We ran MACE-MPA-0 (machine-learned potential) on Cd<sub>3</sub>HgS<sub>2</sub>Te<sub>2</sub> in P3m1, #156 (uniaxial strain ε = +1% along [0001]) (remark: without LO-TO splitting) and found that its highest optical phonon frequency at Γ is 243 1/cm.
We ran EAM (force field) on PtAg2Cu3 in P2/m and found that its VRH shear modulus G is 37.39 GPa, its E<sub>Hill</sub> is 101.6 GPa, its ν (Hill average) is 0.358, its longitudinal wave velocity of the polycrystalline aggregate is 3.773 km/s, its polycrystalline shear wave velocity is 1.772 km/s and its Debye temperature from elastic constants is 246.5 K.
We ran HSE06 on HfV2Al3In in Fmm2 and found that its calculated band-gap energy is 0.00 eV.
Experimentally, AgGaS2 (I-42d) has a shear modulus of 19 GPa, a Young's modulus of 52 GPa, a Poisson's ratio of 0.37 and a Debye temperature of 255 K (T → 0 K). When silver gallium sulfide (AgGaS<sub>2</sub>) in Cc, #9 is calculated with r²SCAN, the VRH shear modulus G is 20.11 GPa, the E<sub>Hill</sub> is 54.96 GPa, the ν (Hill average) is 0.367, the longitudinal wave velocity of the polycrystalline aggregate is 4.526 km/s, the polycrystalline shear wave velocity is 2.076 km/s and the Debye temperature from elastic constants is 250.4 K.
When K2CoO2F in P-3m1 is calculated with PET-OMat-S (machine-learned potential), the lowest Γ-point phonon frequency excluding acoustic modes (imaginary reported as negative) is 99.23 1/cm.
When K2NaBi in P63/mmc (-3% biaxial strain in the (0001) plane) is calculated with r²SCAN (remark: without LO-TO splitting), the highest optical phonon frequency at Γ is 167 1/cm.
When HgTe in P3221 (+2.4% shear strain between [11-20] and [0001]) is calculated with MACE-MPA-0 (machine-learned potential), the energy relative to the unstrained structure is 0.788 meV/atom and the shear stress σ<sub>s</sub> is 0.316 GPa.
We ran optB86b-vdW on As<sub>2</sub>SSe<sub>2</sub> in R-3m, #166 and found that its hole effective mass m<sub>h</sub>* harmonically averaged over directions is 0.216 m0.